DFT results

1. Ti5Sn3 (space group P6_3/mcm, no. 193), potassium-on-titanium substitution (15-fold site), substitution level 1/20: HSE average DOS within approximately ±0.4 eV of the Fermi level 0.508 states/eV per atom
2. corundum-type Mg4Ta2O9: HSE enthalpy of formation -2.97 eV/atom
3. NbW3S7Te (space group P3m1, No. 156), P_S (site 4 of 7), 1 in 21: LDA average DOS within approximately ±0.4 eV of the Fermi level 0.322 states/eV per atom
4. MgZn7S7Se (space group P3m1, No. 156), Br_S (site 6 of 7), 1 in 21: r²SCAN ΔE_sub 2.33 eV